Computed values

Task: estimate the HSE06 on r²SCAN geometries result for Cu substituting for Ga at the Ga core of an intrinsic (vacancy-type) Frank partial in GaAs (space group F-43m) (b = 1/3⟨111⟩, ξ = ⟨110⟩, SF plane (111), best core geometry from the search, supercell length 16.0 Å per defect along the line) (remark: not checked against measurements).
Answer: thermodynamically stable defect charge state at the core, midgap Fermi level 0.00 e, lowest-formation-energy charge state in the bulk crystal, EF at midgap -2 e, charge transition level ε(+2/0) at the dislocation core, relative to the bulk VBM 0.14 eV, charge transition level ε(0/-2) at the dislocation core, relative to the bulk VBM 0.84 eV, charge transition level ε(0/-1) in the bulk, relative to the VBM 0.12 eV and charge transition level ε(-1/-2) in the bulk, relative to the VBM 0.49 eV